Computed values

Ag2ZrTe3 (space group C2/m)
functional: r2SCAN
heat of formation: -0.58 eV/atom

triclinic ordered CaSn0.5Ge0.5SiO5 (space group No. 2)
functional: r2SCAN
heat of formation: -2.75 eV/atom